DFT results

We ran PBE0-D3(BJ)//ωB97X-D3(BJ) on the gas-phase DEA channel WF(OH) + e⁻ → WF + OH⁻ (remark: not checked against measurements; a ground state's spin is unsure) and found that its thermodynamic threshold energy at 0 K is 3.48 eV. When the gas-phase dissociative electron attachment e⁻ + GaMe3(AsH3) → GaMe2(AsH3) + CH3⁻ is calculated with r²SCAN-D4//ωB97X-D3(BJ) (remark: not checked against measurements), the thermodynamic threshold energy at 0 K is 3.08 eV. When the gas-phase dissociative ionization e⁻ + YCl3(OMe2) → YCl3⁺ + Me2O + 2 e⁻ is calculated with ωB97M-V//ωB97X-D3(BJ) (remark: not checked against measurements), the thermodynamic threshold energy at 0 K is 12.03 eV. When the gas-phase dissociative ionization e⁻ + Ru(allyl)(CO)2 → Ru(allyl)(CO)⁺ + CO + 2 e⁻ is calculated with PBE0-D3(BJ)//ωB97X-D3(BJ) (remark: not checked against measurements), the thermodynamic threshold energy at 0 K is 9.19 eV. We ran B2GP-PLYP-D3(BJ)//ωB97X-D3(BJ) on the gas-phase ion-pair dissociation e⁻ + RuF₂(CO) → RuF(CO)⁺ + F⁻ + e⁻ (remark: not checked against measurements; a ground state's spin is unsure) and found that its thermodynamic threshold energy at 0 K is 9.64 eV. We ran ωB97M-V//ωB97X-D3(BJ) on the ionizing collision of an electron with a free SiCl(NH₂) molecule producing Si(NH₂) + Cl⁺ + 2e (remark: not checked against measurements) and found that its thermodynamic threshold energy at 0 K is 17.59 eV. We ran B2GP-PLYP-D3(BJ)//ωB97X-D3(BJ) on gas-phase CO⁺ formation via e⁻ + FeI(CO)₃ → FeI(CO)₂ + CO⁺ + 2e⁻ (remark: not checked against measurements; a ground state's spin is unsure) and found that its thermodynamic threshold energy at 0 K is 15.55 eV. When dissociative electron attachment to gas-phase PbF₄ yielding PbF₃⁻ + F is calculated with CCSD(T)//ωB97X-D3(BJ) (remark: not checked against measurements), the thermodynamic threshold energy at 0 K is -1.94 eV. When the gas-phase DEA channel MgF(OH) + e⁻ → MgF + OH⁻ is calculated with PBE0-D3(BJ)//ωB97X-D3(BJ) (remark: not checked against measurements), the thermodynamic threshold energy at 0 K is 2.80 eV. We ran CCSD(T)//ωB97X-D3(BJ) on dissociative electron attachment to gas-phase SnH₂Br yielding SnH₂⁻ + Br (remark: not checked against measurements) and found that its thermodynamic threshold energy at 0 K is 1.07 eV. We ran ωB97M-V//ωB97X-D3(BJ) on the gas-phase ion-pair formation e⁻ + CrOF4 → CrOF3⁺ + F⁻ + e⁻ (remark: not checked against measurements) and found that its thermodynamic threshold energy at 0 K is 9.58 eV. We ran PBE0-D3(BJ)//ωB97X-D3(BJ) on the ionizing collision of an electron with a free SO₂(OH) molecule producing SO(OH) + O⁺ + 2e (remark: not checked against measurements) and found that its thermodynamic threshold energy at 0 K is 17.63 eV. When the gas-phase dissociative ionization e⁻ + B(NH2)2 → B(NH2)⁺ + NH2 + 2 e⁻ is calculated with B2GP-PLYP-D3(BJ)//ωB97X-D3(BJ) (remark: not checked against measurements), the thermodynamic threshold energy at 0 K is 12.82 eV. We ran CCSD(T)//ωB97X-D3(BJ) on the gas-phase ion-pair formation e⁻ + RuMe(CO)2 → Ru(CO)2⁺ + CH3⁻ + e⁻ (remark: not checked against measurements) and found that its thermodynamic threshold energy at 0 K is 9.66 eV. We ran r²SCAN-D4//ωB97X-D3(BJ) on the gas-phase dissociative ionization e⁻ + AsOF3 → AsF3⁺ + O + 2 e⁻ (remark: not checked against measurements) and found that its thermodynamic threshold energy at 0 K is 14.98 eV. We ran ωB97M-V//ωB97X-D3(BJ) on the gas-phase dissociative ionization e⁻ + PhOMe → OPh⁺ + CH3 + 2 e⁻ (parent molecule: anisole) and found that its thermodynamic threshold energy at 0 K is 11.29 eV.